DFT results

r2SCAN with HSE06 band edges predicts that interstitial Ti in zinc-blende AlP (F-43m) (remark: a lower state may be missing; such peaks were too low in GaN) has a vertical emission energy for radiative electron capture by the +2 state of 1.27 eV.
r2SCAN with HSE06 band edges predicts that Ge on Ta's site in B-Ta2O5 (C2/c) (remark: a charge may not be stable; such peaks were too low in GaN; this method missed its lab check on levels) has a vertical emission energy for radiative electron capture by the 0 state of 2.96 eV.
r2SCAN with HSE06 band edges + a polaron self-interaction correction gives substitutional sodium on the titanium site (NaTi) in tetragonal BaTiO₃ (No. 99) (remark: the perfect host is probably unstable at 0 K; such peaks were too low in GaN) a vertical emission energy for radiative electron capture by the -2 state of 1.74 eV.
r2SCAN with HSE06 band edges predicts that a titanium interstitial (Tiᵢ) in CuAu-ordered GaAlAs₂ (an ordered alloy) (remark: a lower state may be missing; such peaks were too low in GaN) has a vertical emission energy for radiative electron capture by the +2 state of 1.17 eV.
r2SCAN with HSE06 band edges predicts that substitutional carbon on the titanium site (CTi) in anatase (TiO₂) (remark: such peaks were too low in GaN) has a vertical emission energy for radiative electron capture by the +1 state of 1.67 eV.
r2SCAN with HSE06 band edges predicts that substitutional titanium on the yttrium site (TiY) in YAG (Y₃Al₅O₁₂) (remark: such peaks were too low in GaN; this method missed its lab check on levels) has a luminescence band maximum for radiative capture of a hole by the defect with charge 0 of 2.38 eV.
r2SCAN with HSE06 band edges + a polaron self-interaction correction gives substitutional niobium on the silicon site (NbSi) in zinc-blende SiC (remark: such peaks were too low in GaN) a luminescence band maximum for radiative capture of a hole by the defect with charge 0 of 1.76 eV.
r2SCAN with HSE06 band edges predicts that interstitial Zn in CaF2 (Fm-3m) (remark: a lower state may be missing; such peaks were too low in GaN) has a luminescence band maximum for radiative capture of a hole by the defect with charge 0 of 4.09 eV.
r2SCAN with HSE06 band edges gives Sr on Pb's site in PbZrO3 (Pbam) (on the 4h site with 8 O neighbours at a mean 2.73 Å) (remark: may be too deep; such peaks were too low in GaN) a luminescence band maximum for radiative capture of a hole by the defect with charge -2 of 2.76 eV.
r2SCAN+rVV10 with HSE06 band edges predicts that substitutional gallium on the molybdenum site (GaMo) in 2H-MoSe₂ (remark: such peaks were too low in GaN; this method missed its lab check on levels) has a vertical emission energy for radiative electron capture by the 0 state of 0.77 eV.
r2SCAN with HSE06 band edges gives interstitial Ru in zinc-blende GaP (F-43m) (remark: a lower state may be missing; such peaks were too low in GaN) a vertical emission energy for radiative electron capture by the +1 state of 1.13 eV.
r2SCAN with HSE06 band edges gives substitutional magnesium on the lithium site (MgLi) in LiNbO3-type LiTaO₃ (remark: such peaks were too low in GaN; this method missed its lab check on levels) a luminescence band maximum for radiative capture of a hole by the defect with charge 0 of 4.48 eV.
r2SCAN with HSE06 band edges gives interstitial C in alpha-Si3N4 (P31c) (remark: a lower state may be missing; such peaks were too low in GaN) a luminescence band maximum for radiative capture of a hole by the defect with charge -2 of 1.86 eV.
r2SCAN with HSE06 band edges + a polaron self-interaction correction predicts that a zinc interstitial (Znᵢ) in ferroelectric LiNbO₃ (remark: a lower state may be missing; the guest may have taken a host atom's site; such peaks were too low in GaN) has a luminescence band maximum for radiative capture of a hole by the defect with charge +1 of 3.83 eV.
r2SCAN with HSE06 band edges predicts that P on O's site in B-Nb2O5 (C2/c) (on the 4e site with 2 Nb neighbours at a mean 1.93 Å) (remark: a lower state may be missing; such peaks were too low in GaN; this method missed its lab check on levels) has a luminescence band maximum for radiative capture of a hole by the defect with charge -1 of 2.07 eV.
r2SCAN with HSE06 band edges gives a chlorine interstitial (Clᵢ) in corundum-type Ga₂O₃ (remark: a lower state may be missing; the guest may have taken a host atom's site; such peaks were too low in GaN) a luminescence band maximum for radiative capture of a hole by the defect with charge -1 of 1.48 eV.
r2SCAN with HSE06 band edges predicts that N on O's site in monoclinic ZrO2 (P21/c) (on the 4e site with 3 Zr + 1 O neighbours at a mean 2.21 Å) (remark: such peaks were too low in GaN; this method missed its lab check on levels) has a vertical emission energy for radiative electron capture by the 0 state of 2.18 eV.
r2SCAN with HSE06 band edges predicts that a nickel interstitial (Niᵢ) in wurtzite GaN (remark: a lower state may be missing; such peaks were too low in GaN) has a vertical emission energy for radiative electron capture by the +2 state of 1.07 eV.
r2SCAN with HSE06 band edges predicts that substitutional sulfur on the oxygen site (SO) in sapphire (Al₂O₃) (remark: such peaks were too low in GaN) has a vertical emission energy for radiative electron capture by the +1 state of 4.99 eV.
r2SCAN with HSE06 band edges gives substitutional iridium on the hafnium site (IrHf) in HfO₂ (No. 29) (remark: such peaks were too low in GaN) a vertical emission energy for radiative electron capture by the 0 state of 2.56 eV.
r2SCAN+rVV10 with HSE06 band edges gives substitutional sodium on the boron site (NaB) in hexagonal BN (remark: such peaks were too low in GaN) a luminescence band maximum for radiative capture of a hole by the defect with charge -1 of 1.60 eV.
r2SCAN+rVV10 with HSE06 band edges gives substitutional lead on the tungsten site (PbW) in 2H-WS₂ (No. 194) (remark: such peaks were too low in GaN) a luminescence band maximum for radiative capture of a hole by the defect with charge -2 of 1.00 eV.
r2SCAN with HSE06 band edges + a polaron self-interaction correction predicts that substitutional silicon on the scandium site (SiSc) in ScAl₇N₈ (No. 8) (an ordered alloy) (remark: such peaks were too low in GaN; this method missed its lab check on levels) has a luminescence band maximum for radiative capture of a hole by the defect with charge 0 of 4.28 eV.
r2SCAN+rVV10 with HSE06 band edges gives a nitrogen interstitial (Nᵢ) in 2H-WSe₂ (remark: a lower state may be missing; such peaks were too low in GaN) a vertical emission energy for radiative electron capture by the 0 state of 0.74 eV.